Formula; Space group; Method; Remark; Formation enthalpy [eV/atom]
Sn2Pt4MgSr; R-3m, rhombohedral; OFR2; doubtful: it includes the strain energy of another functional's geometry; -0.69